DFT results

Formula	Space group	Case	Method	Remark	Result	experiment
Sr2CdH6	Fm-3m	-	hybrid DFT (HSE06)	-	calculated E_g 1.99 eV	-
Li2TlAsO4	I-42m	-	r2SCAN+D4	-	static dielectric constant κ 11.8	-
Cd3Mn2SeTe4	I-4m2	-	DFT (PBEsol)	not the ground state; without LO-TO splitting	top zone-centre optical mode 202 cm⁻¹	-
ordered IrAsTe0.5Se0.5	P21	-	rev-vdW-DF2	-	cell volume per atom 19.3 A^3/atom	-
silver indium sulfide	P-4m2	-	DFT (r2SCAN)	-	calculated E_g 0.65 eV	AgInS2 (tetragonal chalcopyrite, I-42d): band gap 1.87 eV
wurtzite-derived Mg2PN3	-	-1% uniaxial strain along [001]	BLYP	-	strain energy per atom 0.547 meV atom⁻¹; uniaxial stress (tension positive) -1.438 GPa	-
ordered LiInS0.5Te1.5	C2	-	DD-r2SCANH	-	calculated lowest direct bandgap 2.679 eV	-
Ni2SnSb	R-3m	-	MS-PBEl	-	DOS within ~0.2 eV of E_F 0.629 states/eV per atom; mean Fermi velocity ⟨v_F⟩ 7.386 10⁵ m/s	-
Hf4CuGeC2	P-6m2	-	r2SCAN+SOC	-	calculated E_g 0.00 eV	-
HfSeH2	Pmn21	-	hybrid DFT (HSE06)	without LO-TO splitting	top zone-centre optical mode 1451 cm⁻¹	-
Ca2PdAu	Fm-3m	-1% biaxial strain in the (110) plane	DFT (r2SCAN)	without LO-TO splitting	top zone-centre optical mode 219 cm⁻¹	-
CaLaZnTaO6	Cm	-	SevenNet-0+D3(BJ) (machine-learned potential)	-	Hill shear modulus 49.62 GPa; E_Hill 133.4 GPa; isotropic Poisson ratio (VRH) 0.345; longitudinal wave velocity of the polycrystalline aggregate 5.507 km/s; polycrystalline shear wave velocity 2.682 km/s; elastic Debye temperature θ_D 386.0 K	-
ordered Hf3Mo0.5W0.5Co2	I4/mmm	-	BEEF-vdW	-	softest optical mode frequency at q = 0 (negative if unstable) 57.53 cm⁻¹	-
ScHfZnSn	P4mm	-	DFT (LDA)	doubtful: it includes the strain energy of another functional's geometry	ΔH_f -0.31 eV atom⁻¹	-
SrHfO3	R-3	-	HSE06+BSE	-	BSE refractive index at 589 nm 2.001	-
strontium telluride	P63/mmc	-	PET-MAD-S 1.6 (machine-learned potential)	-	ΔH_f -2.02 eV atom⁻¹	-